Computed values

formula, symmetry, theory, ⟨q_Bader⟩(Gd) [e], ⟨q_Bader⟩(Cl) [e]
monoclinic GdCl4, "C2/m, monoclinic", r2SCAN+rVV10, 2.10, -0.53